Compound; Symmetry; System; Functional; Remark; Result
GdPd₂Si; Pnma; (101) face, top layer Gd, then Gd and Pd₂Si; r2SCAN meta-GGA; -; surface energy γ 1.4 J/m²
AuSeO3; P-1; Cl on O's site, site 2i at 0.39 0.06 0.82, in equilibrium with the phases into which the crystal would decompose; r2SCAN+rVV10 with HSE06 band edges; further charges may be stable; "ΔEf(q = +1) with the Fermi energy at the VBM 0.97 eV; ΔEf(q = -1) with the Fermi energy at the VBM 4.40 eV"
SrCaVF₆; P-31c; (10-12) face, top layer 2 F, then F; r2SCAN+U; -; surface energy γ 0.6 J/m²
Mn(SeO₃)₂; P2₁/c; (001) face, top layer O, then Mn and, on the other side, top layer O, then Se; r2SCAN+U; -; "surface energy γ̄ (mean of top and bottom surfaces) 0.84 J/m²; position of filled surface states above the valence band edge 0.97 eV; tensile surface stress averaged over both faces and all in-plane directions 0.3 N/m"
LuCuO2; R-3m; (01-15) surface, ending in half a plane of Cu over LuO2; r2SCAN meta-GGA; -; "unoccupied surface-state position below the conduction band edge 0.86 eV; isotropic surface stress f (tensile positive) 1.0 N/m"
Sr2YSbO6; R-3; (11-20) surface, ending in O over O and O; r2SCAN meta-GGA; -; "position of filled surface states above the valence band edge 0.54 eV; unoccupied surface-state position below the conduction band edge 1.22 eV; isotropic surface stress f (tensile positive) 0.6 N/m"
t-LaNbO₄; -; F_{O}; r2SCAN with HSE06 band edges; -; "zero-phonon line energy E_ZPL for capture of a hole by the defect with charge 0 4.28 eV; Franck–Condon relaxation energy on hole trapping by the 0 charge state 0.95 eV; average phonon energy for hole capture in charge state 0 76 meV; lower limit of the Huang-Rhys parameter for hole capture at q = 0 12.5; classical activation barrier to radiationless hole capture at a centre of charge 0 2.94 eV; emission peak energy for radiative hole capture in charge state 0 3.34 eV"
MnCu₇; Fm-3m; single lanthanum impurity atom; r2SCAN meta-GGA; it replaces Cu; "enthalpy of solution at saturation 3.00 eV; volume difference relative to the pure host 24.8 Å³ per solute atom"
Ca2Ga1.286Al0.714O5; Ima2; random alloy; r2SCAN meta-GGA; -; "enthalpy of mixing 1.9 meV per atom; mixing enthalpy interaction parameter 0.037 eV per shared site; mass density 4.21 g/cm^3; relative volume of mixing ΔV_mix/V_Vegard 0.0 %"
MgCdSi2P4; I-4; Si on Mg's site; HSE06 hybrid DFT; -; "(+/2+) double donor level above the valence band 1.31 eV; (+/2+) double donor level below the conduction band 0.81 eV; (0/+) donor level above the valence band 1.62 eV; (0/+) donor level below the conduction band 0.49 eV"
Ag3Ga2AlSe6; I-4; (105) surface, ending in Ag over Se, Ag, AlSe, Se, GaSe, Ag, Se, Ag and AlSe, from the bulk band edges; r2SCAN meta-GGA; -; conduction band minimum below the vacuum level 4.5 eV
double perovskite LiLa₂OsO₆; -; (001) face, top layer half a plane of La₂O₂, then 2 O, LiOs, 2 O, La₂O₂ and 2 O; r2SCAN meta-GGA; -; surface energy γ 1.5 J/m²
Hf₃TiN₂; Amm2; (001) face, top layer Ti, then N and, on the other side, top layer Hf, then Hf₂N; r2SCAN meta-GGA; -; "surface energy γ̄ (mean of top and bottom surfaces) 2.27 J/m²; tensile surface stress averaged over both faces and all in-plane directions 1.4 N/m"
PdTeBr₂; P-1; -; r2SCAN+rVV10; -; "electron affinity of an isolated layer 5.36 eV; layer thickness d (between outermost atomic centres) 6.82 angstrom; layer-to-layer distance in the crystal 7.81 angstrom; shortest interlayer contact distance d_min 3.50 angstrom"
SrCu₂O₂; I4₁/amd; Oᵢ, at the allowed chemical potentials that minimize its formation energy; r2SCAN with HSE06 band edges; further charges may be stable; formation energy with the Fermi level at midgap 1.17 eV
Bi₂InS₄Cl; C2/m; (10-1) face, top layer S, then S and Bi, from the bulk band edges; HSE06 hybrid DFT; -; conduction band minimum below the vacuum level 4.8 eV
Co(VO)2(PO4)2; P21/c; (010) surface, ending in half a plane of O over V; r2SCAN+U; -; surface energy γ 0.7 J/m²
Ca₃Ga₃TaSi₂O₁₄; P321; (10-10) face, top layer O, then Ca, from the bulk band edges; r2SCAN meta-GGA; -; conduction band minimum below the vacuum level 3.2 eV
Cu2HfSe3; C2/m; Al on Hf's site, in the growth that favours it most; r2SCAN with HSE06 band edges; further charges may be stable; ΔEf(q = -1) with the Fermi energy at the VBM 1.40 eV
Sb(SO₄)₂; P-3m1; -; r2SCAN+rVV10; -; "layer strain upon isolation from the bulk -0.5 %; layer-to-layer distance in the crystal 5.92 angstrom; shortest interlayer contact distance d_min 3.04 angstrom"
double perovskite Sr₂MnMoO₆; P2₁/c; (10-1) face, top layer O, then O and O; r2SCAN+U; -; "position of filled surface states above the valence band edge 0.37 eV; isotropic surface stress f (tensile positive) 0.7 N/m"
Mg₄NiO₅; C2/m; (31-2) face, top layer Mg₄NiO₅, then Mg₄NiO₅; r2SCAN+U; -; "unoccupied surface-state position below the conduction band edge 0.72 eV; isotropic surface stress f (tensile positive) 3.5 N/m"
RbCrO₃Cl; P2₁/c; (10-1) face, top layer Cl, then half a plane of O and CrO; r2SCAN meta-GGA; -; "position of filled surface states above the valence band edge 0.16 eV; isotropic surface stress f (tensile positive) 0.2 N/m"
ZnInPS; R3m; Sn_{In}, at the allowed chemical potentials that minimize its formation energy; r2SCAN with HSE06 band edges; further charges may be stable; "ΔEf(q = +1) with the Fermi energy at the VBM -0.87 eV; ΔEf(q = -1) with the Fermi energy at the VBM 2.83 eV"